Calculated properties

With r2SCAN-D4//ωB97X-D3(BJ), we obtain for the gas-phase oxygen transfer RuO4 + CO → RuO3 + CO2 (remark: the same calculation in ωB97M-V missed its lab check on activation energies; spin-contaminated; a far lower saddle may exist) an activation enthalpy at 298 K (from separated reactants, singlet path) of 72.9 kJ/mol.
Calculations on the gas-phase reaction TiCp(NMe2)3 + HF → TiCpF(NMe2)2 + HNMe2 with CCSD(T)//PBE0-D3(BJ) (remark: not checked against measurements; the reactants first form a complex; the barrier from the reactants' complex may be much higher) yield an activation enthalpy at 298 K (one step, from separated reactants) of -29.3 kJ/mol.
Calculations on the gas-phase reaction ZnH(NiPr2) → Zn + HNiPr2 with ωB97M-V//PBE0-D3(BJ) (remark: not checked against measurements; spin-contaminated) yield an activation enthalpy at 298 K (one step) of 269.2 kJ/mol, a Gibbs energy of activation at 298 K and 1 bar (one step) of 269 kJ/mol, a Gibbs energy of activation at 500 K and 1 bar (one step) of 269 kJ/mol and a Gibbs energy of activation at 700 K and 1 bar (one step) of 269 kJ/mol.
Calculations on the gas-phase abstraction pathway from YCl3 + H to YCl2 + HCl with PBE0-D3(BJ)//ωB97X-D3(BJ) (remark: the same calculation in ωB97M-V missed its lab check on activation energies; the saddle lies below the separated products) yield an activation enthalpy at 298 K (from separated reactants, doublet path) of 51.3 kJ/mol.
With PW6B95-D3(BJ)//ωB97X-D3(BJ), we obtain for the gas-phase protolysis Ir(EtCp)(cod) + HI → Ir(cod)I + EtCpH (EtCpH: 1-ethylcyclopentadiene, cod: 1,5-cyclooctadiene) (remark: the same calculation in ωB97M-V missed its lab check on activation energies; the saddle lies below the separated products) an activation enthalpy at 298 K (from separated reactants, singlet path) of 55.5 kJ/mol.
Calculations on the gas-phase oxidative addition Pt(CH3)2(CO)2 + SiH4 → PtH(SiH3)(CH3)2(CO)2 with PBE0-D3(BJ)//ωB97X-D3(BJ) (remark: the same calculation in ωB97M-V missed its lab check on activation energies) yield an activation enthalpy at 298 K (from separated reactants, singlet path) of 77.5 kJ/mol.
Calculations on the gas-phase reaction NH3 + SiCl(OSiH3)3 → HCl + Si(NH2)(OSiH3)3 (second reactant: a molecular model of a chloride; surface modeled: silica) with PBE0-D3(BJ)//ωB97X-D3(BJ) (remark: not checked against measurements; the saddle lies below the separated products) yield an activation enthalpy at 298 K (from separated reactants, singlet path) of 28.5 kJ/mol.
Calculations on the gas-phase reaction In(iPr-amd)3 + H2O → In(OH)(iPr-amd)2 + HiPr-amd (iPr-amd: N,N'-diisopropylacetamidinato) with ωB97M(2)//PBE0-D3(BJ) (remark: not checked against measurements; the saddle lies below the separated products; the barrier from the reactants' complex may be much higher) yield an activation enthalpy at 298 K (one step, from separated reactants) of 6.7 kJ/mol.
Calculations on the gas-phase silylation Ru(CH3)Cp(CO)2 + Si2H6 → Ru(SiH3)Cp(CO)2 + SiH3CH3 with ωB97M-V//ωB97X-D3(BJ) (remark: not checked against measurements; part of the path wasn't followed, so the barrier may be higher) yield an activation enthalpy at 298 K (from separated reactants, singlet path) of 147.4 kJ/mol.
Calculations on the gas-phase abstraction Pt(CH3)2(cod) + CH3 → Pt(CH2)(CH3)(cod) + CH4 (cod: 1,5-cyclooctadiene) with ωB97M-V//ωB97X-D3(BJ) (remark: this method missed its lab check on activation energies) yield an activation enthalpy at 298 K (from separated reactants, doublet path) of 43.2 kJ/mol.
Calculations on the gas-phase reaction Zr(MeCp)2Me(OMe) + NH3 → Zr(MeCp)2(NH2)(OMe) + CH4 with r2SCAN-D4//PBE0-D3(BJ) (remark: not checked against measurements; the barrier from the reactants' complex may be much higher) yield an activation enthalpy at 298 K (one step, from separated reactants) of 75.1 kJ/mol.
Calculations on the gas-phase reaction Ti(OEt)4 + H2O → Ti(OH)(OEt)3 + EtOH with ωB97M-V//PBE0-D3(BJ) (remark: not checked against measurements; the barrier from the reactants' complex may be much higher) yield an activation enthalpy at 298 K (one step, from separated reactants) of 8.7 kJ/mol, a Gibbs energy of activation at 298 K and 1 bar (one step, from separated reactants) of 61 kJ/mol, a Gibbs energy of activation at 500 K and 1 bar (one step, from separated reactants) of 96 kJ/mol and a Gibbs energy of activation at 700 K and 1 bar (one step, from separated reactants) of 129 kJ/mol.